DFT results

With optB88-vdW//rev-vdW-DF2, we obtain for the reaction RuCl4* + Al* → RuCl3* + AlCl* on Al-terminated RuAl(100) (remark: this method puts whole depositions too far uphill; a bond is so stretched that an adsorbate may be little more than its pieces) a reaction energy relative to isolated adsorbed species, without coadsorbate interactions of -0.17 eV.
With DD-PBE0 on HSE06 geometries, we obtain for antimony at the nitrogen position (Sb_{N}) in wurtzite GaN (charge +2, spin 1, about C1 symmetry, nucleus: Sb with 4 Ga at 2.44 to 2.55 Å, part of the defect and with the most spin) (remark: the ground state is unsure; the isotropic part lacks core polarization) an A_iso(¹²¹Sb) of -87.4 MHz and a ¹²¹Sb dipolar hyperfine coupling T (A∥ = a_iso + 2T) of -206 MHz.
Calculations on the hydrogen-sulfur pair (H_{i}–S_{C}) in 4H-SiC (4H polytype, charge +1, Cs symmetry, local vibrational mode: the 2nd highest of 3) with r²SCAN yield a Δω_harm (H→D at the defect) of -375.4 cm-1 and a harmonic frequency ratio r = ω(H)/ω(D) for deuterium substitution of the defect's hydrogen of 1.355.
With rev-vdW-DF2, we obtain for the reaction TiHNCl* → TiHCl* + N* on N/Ti-terminated TiN(100) a d(Ti–N) at the transition state for the bond being cleaved of 3.05 Å, a modulus of the imaginary harmonic frequency of the transition structure on a rigid slab of 14 cm-1, a net Bader charge on the adsorbate in the activated complex of -0.76 e and a ZPE correction to Ea,fwd of -0.03 eV.
With RPBE-D3//r²SCAN+rVV10, we obtain for Ti(NMe2)4 adsorbed on a free monolayer of MoS2 (coverage 0.72 per nm², intact) (remark: not checked against measurements) an adsorption energy (negative if bound) of -0.78 eV.
Calculations on an O atom (neighbours Ga at 1.81 Å (which has 4 O), Zn at 1.93 Å (4 O), Zn at 2.00 Å (4 O)) in amorphous InGaZnO4 (defect-free, quenched sample 7, 1 eV broadening, energy scale calibrated to ZnO's measured peak) with LAK with a full core hole on r²SCAN geometries (remark: such values missed their lab check; a learned potential made the glass) yield an E_onset (O K-edge, σ = 0.25 Mb) of 532.11 eV, an absorption-weighted mean photon energy ⟨E⟩ at the O K edge from 528 to 548 eV of 538.53 eV, a position of the 1st of 2 absorption peaks at the O K edge of 534.2 eV and an energy of the 2nd of 2 maxima in the oxygen K-edge X-ray absorption spectrum of 545.3 eV.
With harmonic transition-state theory on rev-vdW-DF2, we obtain for the reaction Ru(OH)* + H* → Ru* + H2O* on Ru(10-11) (remark: this method missed its lab check on barriers; the saddle is only one stage's, and another may be higher; DFT didn't follow the whole path) a common logarithm of the rate constant of the forward reaction in s⁻¹ per site, at 200 °C and unit coverages of -2.2, a common logarithm of the rate constant of the forward reaction in s⁻¹ per site, at 300 °C and unit coverages of 0.4, a common logarithm of the rate constant of the forward reaction in s⁻¹ per site, at 400 °C and unit coverages of 2.2 and a log₁₀(k_−1/s⁻¹), reverse step, per site with θ = 1 for each reacting adsorbate, T = 300 °C of 10.1.
Calculations on gaseous GaMe(OAc)⁻ (singlet, anion of: (acetato)(methyl)gallium) with ωB97X-D3(BJ) yield a central atom–ligand distance d(Ga–C) of 2.078 Å, a smallest gallium–oxygen internuclear separation (central atom to ligand) of 2.307 Å, a longest Ga–O distance from the central atom to a ligand of 2.389 Å, a ∠C–Ga–O of 90 deg and an O–Ga–O angle of 56 deg.